DFT results

Pb7SiC4 (space group #156) by rVV10 → density of states within about 0.4 eV of the Fermi level 0.354 states/eV per atom
VO2 (space group #205) by TPSS → density of states within about 0.4 eV of the Fermi level 0.658 states/eV per atom, spin polarisation near the Fermi level 99.62 %, largest spin moment on one atom 1.129 μB
C26H12Cl4GaS14 (space group P21/m) by TM (remark: doubtful: the average over energy may be far from the value at the Fermi level itself, and can even change the other way) → density of states within about 0.4 eV of the Fermi level 0.055 states/eV per atom
GaV2S4 (space group #141) by DFT-r2SCAN → density of states within about 0.4 eV of the Fermi level 0.425 states/eV per atom, largest spin moment on one atom 2.061 μB